DFT results

Crystal & Space group & Theory & Remark & ΔH_mix relative to PtNiSi2 (Pm) and PtPdSi2 (Pm) [meV per atom] \\
\hline
Pt4NiPd3Si8 & Pm & AM05 & doubtful: it includes the strain energy of another functional's geometry & 2.234 \\